Calculated properties

Task: estimate the r2SCAN result for a Si dangling bond (backed by two N and one O) with added S near the interface of SiO2 on Si3N4 (0.7 Å into the amorphous Si3N4 from interface 2) (remark: one site in one model; shallow levels aren't counted; a lower structure may be missing).
Answer: stable charge state at the VBM of amorphous Si3N4 0.00 e and equilibrium charge state at EF = EC in a-Si3N4 -1 e